α-GaN, nearest-neighbor Sc_Ga–Fe_Ga pair, charge +1, spin 2, about C1 symmetry, nucleus: Ga with 4 N at 1.93 to 1.99 Å, 3.19 Å from the atom with the most spin
functional: DFT-HSE06
e²qQ/h for ⁶⁹Ga: 16.1 MHz
EFG asymmetry (Vxx − Vyy)/Vzz: 0.10
integrated spin magnetization in the atom's Voronoi volume: 0.013 electrons
integrated s spin density inside the atomic PAW sphere: 0.004 electrons
p-orbital spin population in the atom's PAW sphere: 0.010 electrons